First-principles data

| formula | symmetry | case | functional | result |
|---|---|---|---|---|
| lutetium niobate (LuNbO4) | P2/c | ε_biax = -0.75% in the (001) plane | r2SCAN | longest distance from O to its first shell of neighbours 1.948 Å; strain normal to the (001) plane 0.572 % |
| NaH2OCl | Cmcm | - | PBEsol | longest distance from O to its first shell of neighbours 0.995 Å |
| TaNbO4 | P21/c | -1.5% uniaxial strain along [100] | r2SCAN | longest distance from O to its first shell of neighbours 2.097 Å; mean transverse strain 0.549 % |
| baddeleyite (zirconia) | - | ε_biax = +0.75% in the (001) plane | PBE | longest distance from O to its first shell of neighbours 2.306 Å; strain normal to the (001) plane -0.670 % |